First-principles data

[transition-state theory on r²SCAN+rVV10] alpha-cristobalite SiO2 (101) surface, single silanol coverage 4.9 /nm², reaction O-InCl2* + Sb(SiMe3)3 → O-InCl(Sb(SiMe3)2)* + SiMe3Cl (ligand swap with a co-reactant; following O-H* + InCl3 → O-InCl2* + HCl; the grafted In is bonded to one O and one OH of the surface), 1.63 nm² cell (remark: not checked against measurements): log10(k/s⁻¹) from the adsorbed state at 100 °C = -2.7, log10(k/s⁻¹) from the adsorbed state at 200 °C = 0.5, log10(k/s⁻¹) from the adsorbed state at 300 °C = 2.6, log10(k/s⁻¹) from the adsorbed state at 400 °C = 4.1